Computed values

Task: estimate the rev-vdW-DF2 result for the reaction Ru(MeCp)2* → Ru(cyclo[C(CH2)CHCHCHCH])(MeCp)* + H* on Ru(0001) precovered with 10.1 H per nm² (periodic surface cell of 1.59 square nanometres) (remark: this method missed its lab check on clean surfaces' barriers; the search may have missed a lower arrangement of the layer).
Answer: activation energy (Ea) relative to the adsorbed reactant state 0.56 eV and change in transition-state energy from the clean surface, with both energies relative to the gas 0.31 eV